Computed values

[r²SCAN] (111)-oriented Ni2 Sn1 Zr1 surface (Fm-3m), half a plane of Sn termination above Ni: E_surf = 1.74 J/m²
[r²SCAN+rVV10] (001)-oriented S2 Si1 Sr2 Te2 surface (P21/m), Sr termination above Te and 2 S: E_surf = 0.49 J/m²
[r²SCAN+rVV10] (100)-oriented Bi4 La2 Rh1 surface (P-4m2), half a plane of LaBi2 termination above LaRhBi2: E_surf = 0.92 J/m²
[r²SCAN] (100)-oriented La2 S5 Zr1 surface (Pnma), ZrS termination above 2 S: E_surf = 0.94 J/m²
[r²SCAN] (10-10)-oriented Pr5 Sn3 surface (P63/mcm), Sn termination above Pr: E_surf = 1.01 J/m²
[r²SCAN] (010)-oriented Ag1 Ni1 O8 S2 surface (P-1), O (out of SO) termination above S (out of SO) and O: E_surf = 0.49 J/m²
[r²SCAN] (001)-oriented Ag1 As2 Tb1 surface (Pnma), TbAgAs termination above As: E_surf = 1.21 J/m²
[r²SCAN] (100)-oriented Al45 V7 surface (C2/m), half a plane of V termination above Al: E_surf = 1.49 J/m²